{"formula": "single gas-phase pair of neutral Nb and Cd atoms", "case": "lowest electronic state found, head-on collision, by centre-of-mass energy", "xc": "scalar-relativistic ωB97M-V", "remark": "not checked against measurements", "minimum interatomic separation R_min in a collision at 1 eV [Å]": 2.285, "minimum interatomic separation R_min in a collision at 3 eV [Å]": 2.071, "minimum interatomic separation R_min in a collision at 10 eV [Å]": 1.780, "minimum interatomic separation R_min in a collision at 30 eV [Å]": 1.490, "minimum interatomic separation R_min in a collision at 100 eV [Å]": 1.181, "minimum interatomic separation R_min in a collision at 300 eV [Å]": 0.929}
{"formula": "6.25 cat.% Si-doped tetragonal HfO2 (P42/nmc), dopants filling adjacent cation planes in turn normal to the polar-phase c axis", "case": "stress-free, Hf30Si2O64 cell", "xc": "GGA-PBEsol", "remark": "not checked against measurements; the tetragonal cell is distorted, and is tetragonal only on average; the cell is held, and may deform if free", "orientationally averaged ε∞": 5.04}
{"formula": "α-quartz SiO2", "case": "Pb(Si) center", "xc": "r2SCAN with HSE06 band edges", "ZPL energy for hole capture by the -1 charge state [eV]": 4.64, "relaxation energy for hole capture in charge state -1 [eV]": 1.22, "mean energy of the phonons coupled to hole capture by a centre of charge -1 [meV]": 82, "lower limit of the Huang-Rhys parameter for hole capture at q = -1": 14.9, "classical hole capture barrier (q = -1) [eV]": 2.39, "PL FWHM (300 K, hole capture, initial charge -1) [eV]": 0.78}
{"formula": "YSi2", "sg": "P6/mmm", "case": "r2SCAN structure", "xc": "LAK", "remark": "the lattice has imaginary phonons at 295 K in one or more functionals", "product of bulk resistivity and electron mean free path for current along a, with constant mean free path [×10⁻¹⁶ Ω m²]": 6.80, "ρ₀λ product along c (constant mean free path approximation) [×10⁻¹⁶ Ω m²]": 13.0, "ρλ (constant λ, from direction-averaged σ) [×10⁻¹⁶ Ω m²]": 8.09}
{"formula": "a-InZnO (In:Zn = 1:5)", "case": "Zn atom (neighbours O at 2.06, 2.07, 2.07, 2.11 and 2.23 Å; nearest metal Zn at 2.81 Å; 4.23 Å from the defect) at an O vacancy (charge +1; the missing O was bonded to 3 In; nearest metals In at 2.0 Å, In at 2.0 Å, In at 2.2 Å, Zn at 3.2 Å and Zn at 3.2 Å)", "xc": "LAK on r2SCAN geometries", "remark": "a learned potential made the glass; it may ionize in a larger cell; this form is never the stable one in HSE06", "local s spin magnetization inside the PAW sphere [electrons]": 0.002, "spin-up minus spin-down p occupancy of the atom's PAW sphere [electrons]": 0.002, "nd↑ − nd↓ in the atom's PAW sphere [electrons]": 0.002}
{"formula": "TaNi2TeSe", "sg": "Pnma", "case": "r2SCAN structure, axes b < a < c", "xc": "r2SCAN+SOC + Boltzmann transport with a constant mean free path", "remark": "the same calculation in r2SCAN missed its lab check; without dispersion, so weakly bound layers or chains may lie too far apart; a component's sign depends on the scattering that is assumed; so anisotropic that a polycrystal's value can lie far from the mean; numerically unsure, as it hardly conducts in one direction", "ordinary Hall coefficient for B ∥ a and ωcτ ≪ 1 at 295 K (RH < 0 for electrons) [×10⁻¹⁰ m³/C]": 3.52, "normal Hall coefficient at 295 K (low field along b, negative for n-type conduction) [×10⁻¹⁰ m³/C]": 0.627, "normal Hall coefficient at 295 K in a weak magnetic field parallel to c (negative for n-type conduction) [×10⁻¹⁰ m³/C]": 5.81, "directionally averaged low-field Hall coefficient R0 at T = 295 K [×10⁻¹⁰ m³/C]": 3.32}
{"formula": "fluorite AuAl2(110) roughened by a half-monolayer strip of its own atoms between two straight steps", "case": "steps about 12.0 Å apart, 102 Å² surface cell", "xc": "r2SCAN + Boltzmann transport", "remark": "this method missed its lab check on pure metals; the bare face reconstructs in this cell", "drift-momentum loss fraction 1 − p on electron scattering (specular = 0)": 0.481, "resistivity increase due to surface scattering times film thickness, per surface, for thick films, averaged over the direction of current flow [μΩ cm nm]": 8.54, "surface-scattering resistivity × thickness per surface of a thick film, for transport along the steps in the [1-10] direction [μΩ cm nm]": 6.40, "(ρ − ρ_bulk)·t per surface of a thick film (current along [001], ⊥ steps) [μΩ cm nm]": 10.71}
{"formula": "the transition state in the aqueous oxidation of the Si-B bond of Si(OH)3-BH3⁻ (a cluster model of boron-doped silicon) by peracetic acid", "case": "3 further explicit waters, etchant at 1 mol/L, one-step oxidation; at this point: Si-O forms, B-O forms, Si-B breaks and O-O breaks", "xc": "ωB97M-V/SMD//B3LYP-D4", "WBI(Si–B_leaving)": 0.82, "central Si atomic charge (IAO) [e]": 1.64, "leaving B atom charge (IAO) [e]": -0.78, "Si-O Wiberg bond order (forming bond)": 0.18}
{"formula": "Mo", "sg": "Im-3m", "case": "suspended (100)-oriented film, 1.1 nm in thickness,, 7 atomic layers, with 10.1 H atoms/nm² adsorbed in an ordered layer on the top face, 300 K, current along [001]", "xc": "RPBE on rescaled r2SCAN geometries", "remark": "not checked against measurements", "Sharvin conductance per unit width with EF shifted by -0.2 eV [G₀/nm]": 11.0, "Sharvin conductance per unit width with EF shifted by -0.1 eV [G₀/nm]": 11.8, "Sharvin conductance per unit width with EF shifted by +0.1 eV [G₀/nm]": 12.8, "Sharvin conductance per unit width with EF shifted by +0.2 eV [G₀/nm]": 12.5}
{"formula": "amorphous In-Ga-Zn-O (In:Ga:Zn = 10:1:1)", "case": "O atom (neighbours Ga at 1.83 Å (which has 3 O), In at 2.16 Å (5 O), In at 2.29 Å (5 O); 2.95 Å from the defect) at an O vacancy (charge +1; the missing O was bonded to 3 In and 1 Ga; nearest metals Ga at 1.9 Å, In at 2.3 Å, In at 2.5 Å, In at 2.8 Å and In at 3.5 Å)", "xc": "r²SCAN", "remark": "not checked against measurements; a learned potential made the glass; this form is never the stable one in HSE06", "one-third of the trace of the ¹⁷O hyperfine tensor [MHz]": -40.3, "smallest-magnitude ¹⁷O A-tensor principal component [MHz]": -28.0, "intermediate-magnitude principal component of the oxygen-17 hyperfine interaction [MHz]": -28.1, "largest-magnitude ¹⁷O A-tensor principal component [MHz]": -64.9}
{"formula": "D022 NbAl3", "case": "(101) top surface, current in that plane and perpendicular to [010], single crystal with fully diffuse surfaces, D022 structure", "xc": "r2SCAN + a Boltzmann size-effect model", "remark": "not checked against measurements; its bulk resistivity comes from a calculation that missed its lab check", "film resistivity ρ at t = 5 nm, T = 295 K [micro-ohm cm]": 89.6, "film resistivity ρ at t = 10 nm, T = 295 K [micro-ohm cm]": 60.3, "film resistivity ρ at t = 20 nm, T = 295 K [micro-ohm cm]": 43.1}
{"formula": "F-terminated Si(100)-(2×1) (one F per dimer atom)", "case": "one impact of a neutral 15 eV Ar atom, incident along the normal, aimed at a point 0.1 Å from the highest atom, which is F, on a line that passes 0.11 Å from F 1.5 Å above the top and 0.60 Å from Si at the top, slab at 0 K, at the moment of the greatest force on the projectile", "xc": "r²SCAN", "remark": "not checked against measurements; one trajectory, not a mean", "E_pot − E_pot(slab at rest, projectile at ∞) [eV]": 6.58}
{"formula": "aqueous-phase reaction of HF with Si(SiH3)(OH)F-SiH3 (Si cluster model) that breaks the Si-Si bond", "case": "3 further explicit waters, etchant at 1 mol/L, associative path", "xc": "ωB97M-V/C-PCM//B3LYP-D4", "remark": "this method missed its lab check; in ωB97M-V/SMD it lies below a neighboring minimum, so is no barrier from that side", "TS3 free energy referenced to the free reactants (H transfer, 25 °C) [kJ mol⁻¹]": 62.1}
{"formula": "a free-standing (010) film of 3 cation layers cut from θ (C2/m) Al2O3", "case": "indexed on a 11.8 × 2.9 × 5.6 Å cell, bare", "xc": "r2SCAN+rVV10", "remark": "this method missed its lab check; the film left that phase as it relaxed, and what it became depends on the search", "deviation of the cation interplanar spacing d_1,2 from its bulk value (planes indexed from the surface, averaged over the two film surfaces) [%]": 2.2}
{"formula": "gaseous Mo(CNMe)", "case": "name: (methyl isocyanide)molybdenum", "xc": "B2GP-PLYP-D3(BJ)//ωB97X-D3(BJ)", "remark": "a ground state's spin is unsure; spin-contaminated", "ionisation energy (vertical) [eV]": 6.30}
{"formula": "tetragonal Ni3P", "case": "r2SCAN structure", "xc": "r²SCAN", "⟨vF⟩ [×10⁵ m/s]": 2.48}